Simulation summary

| Formula | Space group | Method | Remark | net spin moment [μB/atom] |
|---|---|---|---|---|
| Na₂NbO₂N | No. 36 | r²SCAN+rVV10 | - | 0.0 |
| ordered Hf₀.₂₅Zr₀.₇₅ | No. 221 | r²SCAN+rVV10 | - | 0.0 |
| Mg₆NiGe₂H₆ | No. 164 | DFT (r2SCAN) | the magnetic order is undecided | 0.0 |
| K₆SiO₄Br₂ | No. 216 | r²SCAN+rVV10 | - | 0.0 |
| lithium orthoniobate | No. 31 | r²SCAN+rVV10 | - | 0.0 |
| Ti₄AlSiC₂ | No. 187 | DFT-PBEsol | - | 0.0 |
| NaTaWB₆ | No. 160 | DFT (r2SCAN) | - | 0.0 |
| Zr5Ti3Ge4O24 | C2 | DFT (r2SCAN) | - | 0.0 |